{"formula": "α-cristobalite SiO2(101) at a hydroxyl coverage of 4.9 nm⁻² (one OH per silanol Si)", "case": "reaction O-Zr(MeCp)2(OMe)* + NH3 → O-Zr(MeCp)2(NH2)* + MeOH (co-reactant's ligand exchange; following O-H* + Zr(MeCp)2Me(OMe) → O-Zr(MeCp)2(OMe)* + CH4; the grafted Zr is bonded to one O of the surface), simulation cell of area 1.63 nm²", "xc": "r2SCAN+rVV10", "outward dipole of the supercell after the reaction and removal of any gaseous by-product, minus that of the pre-reaction surface [e Å]": -0.07}
{"formula": "Ge(111) with a single hydrogen atom chemisorbed on each first-layer germanium atom", "case": "etch step F2(g) → F (on a further Ge) + F (on the site's own Ge), with the surface's Ge-Ge and Ge-Ge (the named bond) parted, and Ge-H formed (the first reaction of F2 near the Ge-Ge back bond of (*Ge)3GeH), in-plane cell area of 1.25 nm²", "xc": "r2SCAN+rVV10", "Δμz per cell (surface with adsorbed products − initial surface, z pointing out of the surface) [e Å]": -0.37}